Ca<sub>3</sub>Ag<sub>3</sub>As<sub>2</sub>Sb (space group P31m, #157) by r²SCAN => cell parameter a 7.320 Å, c-axis length 4.354 Å